formula  functional  result
O2 on S's site in free-standing monolayer 2H-MoS2  dielectric-dependent range-separated hybrid r2SCAN  most stable charge state for E_F at midgap 0.00 e; only stable charge state 0.00 e
isolated Ga adatom on an unsupported GaTe monolayer  DFT-HSE06  most stable charge state for E_F at midgap 1 e; largest stable q (signed) 1 e; q_min (stable charge states) 0.00 e